First-principles data

We ran r2SCAN meta-GGA on Al on Zn's site in wurtzite ZnO [P63mc] (charge +1, C3v symmetry, local vibrational mode: the 5th highest of 5, in a phonon gap) (remark: its lab check passed, but had no case like this) and found that its vibrational frequency in the harmonic approximation is 303 cm^-1.
We ran r2SCAN meta-GGA on interstitial O in the near-interface region of the Al2SiO5/GaN(0001) system (1.3 Å into the GaN from interface 2, the N face, (000-1), of GaN against Al2SiO5, bonded to 4 Ga at charge +2, bonded to 3 Ga at charge -2, Fermi level at the VBM of GaN, against O2 molecules) (remark: one site in one model; not checked against measurements) and found that its ΔEf, charge state +1 is -0.02 eV and its ΔEf, charge state 0 is 0.65 eV.
When initially clean amorphous InGaZnO4 after adsorption of 3.4 HF/nm² (surface unit cell of 1.16 nm²) is calculated with r2SCAN+rVV10 (remark: a rebuilt layer, which a real surface needn't reach; one patch of a glass that a learned potential made), the mean Bader charge before modification of surface Ga bonded to 1 F of the added atoms is 1.91 e, the mean atoms-in-molecules (AIM) Bader charge after the modification for surface Ga having 1 added F in its coordination shell is 1.99 e, the mean d(Ga–O) of intact back bonds, pre-modification, surface Ga receiving 1 added F is 1.878 Å and the post-modification average Ga–O back-bond distance (unbroken bonds) at surface Ga sites with 1 added F is 1.838 Å.
We ran LAK on r2SCAN geometries on anatase TiO2 (I41/amd) with H on 1.56% of the O sites (9.1×10²⁰ cm⁻³) (periodic array of neutral dopants, at the undoped r2SCAN lattice, no spin-orbit coupling) (remark: not checked against measurements) and found that its EV(doped) − EV(undoped) with the host cores aligned is -0.049 eV, its spectral weight retained by the valence band edge is 95 %, its atom-projected weight of H at the valence band edge EV is 0.0 %, its doping-induced conduction band edge shift (aligned at the host cores) is 0.034 eV, its unfolded spectral weight of the conduction band minimum is 99 % and its H contribution to the conduction band minimum is 0.0 %.
We ran DFT (PBEsol) on a platinum interstitial defect in zinc-blende SiC (at the global minimum of its migration energy profile) (remark: a rival form or path lies close; not checked against measurements) and found that its Ω_rel for q = +2 with EF at the valence-band maximum is 23.1 Å³ and its Ω_rel for q = +2 with EF at the conduction-band minimum is 21.9 Å³.
When COOH(ads) on Cl-precovered Ru(0001) with an Cl areal density of 5.9 × 10^14 cm⁻² (1.02 nm² surface supercell) is calculated with rev-vdW-DF2 (remark: this method missed its lab check on clean surfaces), the formation energy relative to H2O(g), CH4(g) and H2(g) is 1.32 eV and the adsorption energy difference from the bare surface (positive if weaker) is 0.30 eV.
When AlH3(N(CH3)3) adsorbed on Al-terminated γ-TiAl(110) precovered with 17.5 F per nm² (1.37 nm² surface supercell) is calculated with rev-vdW-DF2 (remark: the surface itself rearranges; an adsorbed state may be short-lived; it may split as it lands; the layer has a lower arrangement that the search missed; the search may have missed a lower arrangement of the layer; may include a further rebuilding of the surface), the Bader charge on the adsorbate (net) is 0.10 e, the work function change upon adsorption, ΔΦ is -1.34 eV and the highest unscaled harmonic adsorbate frequency ω_max is 3082 cm^-1.
When GaAlAs2 (P-4m2) with Be on 3.12% of the Al sites (3.4×10²⁰ cm⁻³) (ordered alloy, periodic array of neutral dopants, at the undoped r2SCAN lattice, site symmetry -42m) is calculated with r2SCAN meta-GGA (remark: not checked against measurements), the average bond length around Be is 2.300 Å, the displacement of the Be atom from its ideal lattice site is 0.00 Å and the mean radius R1 of the replaced atom's first coordination shell in the dopant-free host is 2.454 Å.
We ran HSE06 hybrid DFT on Ir on Cd's site in Mg3CdTe4 [P-43m] (an ordered alloy) and found that its nearest-neighbour Ir–Te distance, charge state +2 is 2.55 Å and its Ir displacement from the ideal lattice site, charge state +2 is 0.10 Å.
When B diffusion along the Σ7 (321)[-111] symmetric tilt grain boundary in bcc Mo is calculated with RPBE (remark: the same calculation in r2SCAN missed its lab check), the activation energy for diffusion along [-111] (including any defect formation energy) is 0.74 eV, the activation energy for diffusion along [1-45] (including any defect formation energy) is 3.21 eV, the minimum activation energy over directions, referenced to bulk diffusion is -0.46 eV and the difference between grain-boundary and bulk activation energies plus segregation energy (lowest-barrier direction) is -3.07 eV.
When a nitrogen substitutional in diamond cubic Si [Fd-3m, no. 227] (charge state -1, N relaxed off-center) is calculated with r2SCAN + T-matrix (remark: not checked against measurements), the lowest resonant phonon-scattering frequency, sharp or broad, from the scattering phase shifts is 7.0 THz.
We ran r2SCAN-D4/SMD//B3LYP-D4 on the breaking of the germanium–germanium bond in GeH(GeH3)(OH)-GeH3 (a molecular model of germanium) by the OH⁻ anion with the N(CH3)4⁺ cation in water (3 more waters included explicitly, 1 mol dm⁻³ etchant with its components already associated, proceeds associatively) (remark: this method missed its lab check; the change with temperature is unreliable; ωB97M-V's barriers for Ge and SiGe are far above those from measured etch rates) and found that its decadic logarithm of the Eyring–Polanyi rate per bond in s⁻¹ at 80 °C with the pre-formed etchant complex at 1 mol dm⁻³ is 1.4.